First-principles data

Within GGA-PBEsol, MnCoPtNi [Pmm2] is found to have a density ρ of 12.61 g cm⁻³, an avg. NN distance r_NN of 2.528 Å, a lattice constant a of 2.643 Å, a cell parameter along the b axis of 3.534 Å, a c-axis lattice parameter of 5.183 Å and a ⟨d_NN⟩ (Mn site, 12-fold coordination) of 2.566 Å. WNbO4 [Cmmm] was studied in GGA-PBE, where its density ρ equals 8.093 g cm⁻³, its avg. NN distance r_NN equals 2.009 Å, its lattice constant a equals 7.041 Å, its cell parameter along the b axis equals 7.099 Å, its c-axis lattice parameter equals 2.797 Å and its ⟨d_NN⟩ (Nb site, 6-fold coordination) equals 2.075 Å. H2TaSbS6 [R3] was studied in PBE+D3(BJ), where its density ρ equals 4.712 g cm⁻³, its avg. NN distance r_NN equals 2.007 Å, its lattice constant a equals 5.903 Å, its c-axis lattice parameter equals 17.42 Å and its ⟨d_NN⟩ (Sb site, 6-fold coordination) equals 2.553 Å. Within GGA-PBE, MoAl [Cmmm] is found to have a density ρ of 6.656 g cm⁻³, an avg. NN distance r_NN of 2.699 Å, a lattice constant a of 3.293 Å, a cell parameter along the b axis of 4.356 Å, a c-axis lattice parameter of 4.276 Å and a ⟨d_NN⟩ (Mo site, 12-fold coordination) of 2.827 Å.